formula & symmetry & system & theory & result \\
\hline
BiNbO4 & #15 & - & PBEsol & conduction-band effective mass 1.12 m_e \\
ZrS & #129 & -1.6% biaxial strain in the (110) plane & r2SCAN & out-of-plane strain ε⊥ for the (110) orientation 0.520 % \\
K2ScInO4 & #10 & - & PBEsol & bulk elastic modulus 100 GPa \\
Na2AgScCl6 & #148 & - & MACE-MPA-0 (machine-learned potential) & E_form -1.77 eV atom⁻¹ \\